First-principles data

Formula & Symmetry & Case & Functional & Remark & Result \\
\hline
Ta3Fe & Pm-3n & W substituting for Ta, 1 in 24 & HSE & - & DOS near E$_F$ (about ±0.4 eV) 0.483 states/eV per atom \\
CaZn3Ta4N4O8 & P-42m & - & HSE & - & density 8.239 g/cm^3; average nearest-neighbor distance 2.075 Å; unit-cell edge length a 5.345 Å; c lattice constant 8.069 Å; mean bond length at the Ca site for 8-fold coordination 2.556 Å; mean bond length at the Zn site for 8-fold coordination 2.514 Å \\
hexagonal Fe$_3$Al$_2$Ge(10-10) slab & P6$_3$/mmc, #194 & t$_{film}$ = 12.6 Å & GGA-PBEsol & - & surface energy 2.18 J/m^2 \\
HfSn$_4$SSe$_9$ & - & 2D sheet & AM05 & - & E$_{vac}$ − E$_{VBM}$ 5.85 eV \\
Cd3Zn2Se4Te & R3m & neutral Zn vacancy (next to 4 Se), 40-atom cell, from the pure elements & vdW-DF2 & doubtful: it includes the strain energy of another functional's geometry & ΔE$_f$ 2.38 eV \\
trigonal CsZnInCl$_6$ & P312, #149 & F$_{\mathrm{i}}^{0}$ defect, cell size N$_{atoms}$ = 27 & mBEEF & - & net spin magnetization integrated over the cell 1 μ_B; maximum spin magnetic moment on a single atom 0.529 μ_B \\
D019 WIr3 & P63/mmc & Co substituting for W, 1 in 6 & LDA & - & DOS near E$_F$ (about ±0.4 eV) 0.653 states/eV per atom; DOS spin polarization near E$_F$ -10.32 %; net spin magnetization integrated over the cell 3.173 μ_B; maximum spin magnetic moment on a single atom 1.932 μ_B \\
tetragonal CsCuC$_2$ & P4$_2$/mmc, #131 & V$_{\mathrm{C}}^{0}$ defect, cell size N$_{atoms}$ = 32 & r2SCAN+D3(BJ)-ATM & - & net spin magnetization integrated over the cell 2 μ_B \\
orthorhombic Li$_8$O$_2$BrCl$_3$ & Amm2, #38 & - & r²SCAN & doubtful & directionally averaged hole effective mass (harmonic mean) 1.992 m0 \\
orthorhombic In$_3$As$_2$Sb(110) slab & Cmc2$_1$, #36 & t$_{film}$ = 13.0 Å & r2SCAN+D3(BJ) & - & EA 4.02 eV \\
tetragonal Rh$_2$ZnIn$_2$(100) slab & P4/mbm, #127 & t$_{film}$ = 13.0 Å & vdW-DF2 & doubtful: it includes the strain energy of another functional's geometry & surface energy 1.14 J/m^2 \\
Ag3AsSe4 & Pmn21 & - & r²SCAN & doubtful & directionally averaged hole effective mass (harmonic mean) 1.583 m0 \\
Nb3Si2 & P4/mbm & Ni substituting for Nb (6-fold site), 1 in 18 & r²SCAN & - & DOS near E$_F$ (about ±0.4 eV) 0.472 states/eV per atom \\
US2O9 & P-1, #2 & N_O (site 1 of 9), 1 of 18 replaced & GGA-PBEsol & - & unit-cell edge length a 6.611 Å; unit-cell parameter b 6.918 Å; c lattice constant 8.147 Å; d$_{avg}$ (doped site to nearest atom) 1.526 Å; ΔV/V (per-atom volumes) 1.260 % \\
NaAg2Cl3 & I4/mmm & (100) surface, 9.7 Å film & HISS & - & E$_{vac}$ − E$_{VBM}$ 6.77 eV \\
tetragonal NiTa$_2$O$_6$(100) slab & P4$_2$/mnm, #136 & t$_{film}$ = 7.1 Å & HSE & - & magnetic moment 0.22 Bohr magnetons per atom \\